Within SevenNet-l3i5+D3(BJ) (machine-learned potential), CsLiTeBr₆ (P312) is found to have a stiffness matrix element C44 of 5.26 GPa, a highest Γ-point phonon frequency of the simulation cell of 242.4 cm^-1, a Voigt-Reuss-Hill Poisson ratio ν_VRH of 0.315, a polycrystalline longitudinal elastic wave velocity v_l of 2.181 km s⁻¹, an isotropic aggregate V_S of 1.134 km s⁻¹ and a Debye temperature from elastic constants of 112.1 K.

Within DFT-r2SCAN, a neutral missing cadmium atom (V_Cd) in Ti₂CdC (P6₃/mmc) (32-atom cell) is found to have a DOS within ~0.4 eV of E_F of 0.603 states/eV per atom.

Within rVV10, ordered W₀.₄Mo₀.₆S₀.₄Se₁.₆ (Cm) is found to have a direction-averaged hole mass m_h (harmonic mean) of 0.891 m₀.

Within DFT-r2SCAN, BaSI (C2/m) is found to have a theoretical smallest direct gap of 1.963 eV.

A neutral Te-on-S antisite (site 2 of 2) in Hf3S2SeTe3 (Cm) (27-atom cell) was studied in rVV10, where its DOS within ~0.4 eV of E_F equals 0.209 states/eV per atom.

Within DFT-HSE06, gold incorporated on the aluminum sublattice (Au_Al) in nickel aluminate (NiAl₂O₄) (I4₁/amd) (1 in 8) is found to have a total spin magnetic moment of the cell of 8 μB and a max. atomic spin moment m_s of 1.754 μB.

Within DFT-PBEsol, Na₂HgF₄ (C2/m) is found to have a formation energy per atom of -2.15 eV/atom.

MgB2S4 (I4/m) was studied in DFT-HSE06, where its formation energy per atom equals -0.71 eV/atom.